Sn₂CdBeP₄ (I4̄), start: r²SCAN | G0W0@r2SCAN | lowest direct r2SCAN+G0W0 bandgap: 1.65 eV | energy of the minimum direct gap above Eg in r²SCAN-based G₀W₀: 0.00 eV